Calculated properties

At the DFT (PBEsol) level, MoFe2Pt3 intermetallic (space group P4/mmm) shows a calculated band-gap energy of 0.00 eV.
At the HSE12s level, radium silver tin sulfide (RaAg2SnS4) (space group I222) shows a calculated band-gap energy of 1.65 eV.
At the HISS+SOC level, the (010) face of CdRb2SbH (space group P21/m) (film 4.7 angstroms in thickness) shows a calculated band-gap energy of 1.72 eV.
At the hybrid DFT (HSE06) level, the (010) face of yttrium zirconium nitride (YZr5N6) (space group C2/m) (film 9.7 angstroms in thickness) shows a calculated band-gap energy of 0.00 eV.